DFT results

| compound | space group | case | method | remark | result | lab value |
|---|---|---|---|---|---|---|
| CoCu3Al6 | P3m1 | (11-20) surface, 4.1 Å film | HSE06 | doubtful: it includes the strain energy of another functional's geometry | γ_surf 1.43 J/m^2 | - |
| Na2AgSbCl6 | R3, No. 146 | neutral sodium vacancy defect (site 1 of 2), 40-atom supercell, elemental reference states | SevenNet-l3i5 (machine-learned potential) | - | defect formation energy 2.98 eV | - |
| BeSnPAs | I212121, No. 24 | bismuth substitutional on tin, sublattice concentration 1/10 | PBEsol | doubtful: the moment doesn't fit the electron count, so bands are partly filled on this k-mesh | total spin magnetic moment of the cell 0.852 μB; largest local spin magnetic moment μ_spin 0.083 μB | - |
| CsPdBr3 | C2/c | - | PET-OMAD-S (machine-learned potential) | - | frequency of the lowest Γ-point optical mode (negative values denote imaginary frequencies) 28.08 cm-1 | - |
| CoNi3 | C2/m | - | PBEsol | - | mean atomic volume 10.4 A^3/atom | - |
| Ba2Ta2O7 | C2/m | (110) surface, 18.6 Å film | LDA | - | calculated band gap Eg 3.79 eV | - |
| ZrTi3Ge3Si5 | P2, No. 3 | gallium substitutional on germanium (next to 2 Ge, 7 Si, 3 Ti and 2 Zr), sublattice concentration 1/9 | HSE06 | - | substitution energy E_sub 0.31 eV | - |
| BaCaBiBr | R-3m, No. 166 | (10-11) facet, film 9.0 angstroms in thickness | PBEsol | - | ionization potential 3.70 eV | - |
| Pd7Cu | Fm-3m, No. 225 | iron substitutional on copper, sublattice concentration 1/4 | r2SCAN | - | spin polarization near EF -34.50 %; largest local spin magnetic moment μ_spin 3.673 μB | - |
| Mg2GeSiN4 | Pmn21, No. 31 | (010) facet, film 11.4 angstroms in thickness | HSE06 | - | ionization potential 5.11 eV | - |
| WC-type ZrTe | - | manganese substitutional on zirconium, sublattice concentration 1/18 | MACE-MPA-0 (machine-learned potential) | - | substitution energy E_sub 2.11 eV | - |
| Ta2WVS8 | P-6m2, No. 187 | bismuth substitutional on sulfur (site 4 of 4), sublattice concentration 1/24 | r2SCAN+D3(BJ) | doubtful | spin polarization near EF -6.51 %; total spin magnetic moment of the cell 4.335 μB | - |
| Rb6HgS4 | P63mc, No. 186 | - | PBE0-1/3 | - | calculated widest band gap in the vicinity of the Fermi level 3.741 eV; calculated occupied-unoccupied gap 3.741 eV | - |
| ScSbSeTe2 | C2/m, No. 12 | - | HISS+SOC | - | CBM effective mass 0.57 m0 | - |
| CuBiSe2 | Pnma, No. 62 | - | PBEsol | - | bulk modulus K 53 GPa | - |
| Mg3Ir2Ag | P4/mmm | (110) surface, 6.7 Å film | PBEsol | - | average DOS within approximately ±0.2 eV of the Fermi level 0.800 states/eV per atom | - |
| Ti6Al2PN | C2/m, No. 12 | - | HSE06 | - | average DOS within approximately ±0.4 eV of the Fermi level 0.469 states/eV per atom; Hill shear modulus 89.35 GPa; VRH-averaged elastic modulus E 221.9 GPa; frequency of the highest optical mode at Γ in the computed cell 604.7 cm-1; VRH Poisson's ratio 0.242; longitudinal sound speed in the polycrystalline material 7.846 km/s | - |
| Sc2InN | R-3m, No. 166 | neutral indium interstitial, simulation box of 28 atoms | r2SCAN | - | average DOS within approximately ±0.4 eV of the Fermi level 0.405 states/eV per atom | - |
| ZrSnS2Se2 | C2/m, No. 12 | free-standing 2D crystal, number of layers: 3 | HSE06+D3 | - | calculated minimum direct energy gap 1.537 eV | - |
| TbAl2 | I41/amd, No. 141 | - | PBEsol | - | mean atomic volume 19.6 A^3/atom | - |
| Ag2Cr2TiSe6 | P-31m, No. 162 | (10-11) facet, film 8.3 angstroms in thickness | PBEsol | - | EA 4.98 eV | - |
| Ga4NP2Sb | P3m1, No. 156 | (11-20) facet, film 7.6 angstroms in thickness | BLYP | - | ionization potential 4.54 eV | - |
| KNaRu2O6 | C2/c, No. 15 | strontium substitutional on potassium, sublattice concentration 1/4 | r2SCAN+D3(BJ) | not the ground state | total spin magnetic moment of the cell 7 μB; largest local spin magnetic moment μ_spin 0.496 μB | - |
| Cr2Pt6B | Fm-3m, No. 225 | - | optB86b-vdW+SOC | - | largest local spin magnetic moment μ_spin 3.289 μB; maximum on-site orbital magnetic moment (absolute value) 0.143 μB | - |
| In2S3 | Fddd, No. 70 | - | HISS | - | calculated minimum direct energy gap 2.290 eV | In2S3 (β, I41/amd): smallest direct gap = 2.03 eV (300 K, optical) |
| CdHg3STe3 | Amm2, No. 38 | - | r2SCAN | - | lattice constant a 4.524 Å; lattice constant b 9.072 Å; lattice parameter c 12.82 Å | - |
| α-quartz SiO2 | P3221 | Fe substituting for Si, 1 in 9 | PBEsol | - | substitution energy E_sub 6.48 eV | - |
| Pt3Zn2 | R-3m | (10-11) surface, 4.8 Å film | r2SCAN | - | γ_surf 1.76 J/m^2 | - |
| InAlSe3 | - | arsenic substitutional on selenium (next to 3 Al) in a sheet, with 8.33% arsenic | v2-sregTM | doubtful: the moment doesn't fit the electron count, so bands are partly filled on this k-mesh | total spin magnetic moment of the cell 0.778 μB; largest local spin magnetic moment μ_spin 0.096 μB | - |
| Mg3La | P63/mmc, No. 194 | (0001) facet, film 7.9 angstroms in thickness | vdW-DF-C09 | - | work function Φ 2.48 eV | - |
| Cd4Zn2Se5Te | P3m1 | Br substituting for Se (site 2 of 5), 1 in 15 | r2SCAN+rVV10 | - | substitution energy E_sub 0.88 eV | - |
| Zr2TaSe6 | - | neutral Ta-on-Zr antisite in a sheet, 36-atom cell | HSE06 | - | average DOS within approximately ±0.4 eV of the Fermi level 0.308 states/eV per atom | - |